First-principles data

vdW-DF2 predicts that BF3 adsorbed on the clean Ti(0001) surface (coverage 0.84 per nm², intact) (remark: at best metastable, as a reacted form is lower in r2SCAN+rVV10) has a shortest bond from adsorbate B to surface Ti of 2.46 Å.